When the reaction C4H9S* + NH3 → BuSH + NH2* at a full inhibitor layer of butanethiol (bound by BuSH → C4H9S* + ½ H2; 5.7 per nm²) on bare Ru(0001) (1.57 nm² cell, gas at 10 Pa) is calculated with transition-state theory on rev-vdW-DF2//r2SCAN+rVV10 (remark: r2SCAN+rVV10 missed its lab check on layers' densities and losses; a higher saddle may lie on the way; includes a rearrangement of the surface; the loss may only thin the layer), the lg(r_net / s⁻¹) per site, competing pathways excluded, T = 150 °C is -14.2, the lg(r_net / s⁻¹) per site, competing pathways excluded, T = 250 °C is -11.3, the lg(r_net / s⁻¹) per site, competing pathways excluded, T = 350 °C is -9.4 and the lg(r_net / s⁻¹) per site, competing pathways excluded, T = 450 °C is -7.9.